Computed values

Crystal; Space group; Theory; Remark; Magnetic moment [μB/atom]
SrCaAg; Cmcm; r²SCAN; -; 0.0
ThTiO4; I41/amd; HSE; -; 0.0
Zn2Ga; P-3m1; r²SCAN; -; 0.0
InSnTe; P4/nmm; r²SCAN+rVV10; -; 0.0
CsBi2Fe2O7; P312; r²SCAN+U; -; 0.8
ZnMnTi2O6; R3; r²SCAN+U; -; 0.0
AgBiP2S6; P-1; r²SCAN+rVV10; -; 0.0
LiNiCr3S6; R3; r²SCAN; the magnetic order is undecided; 0.1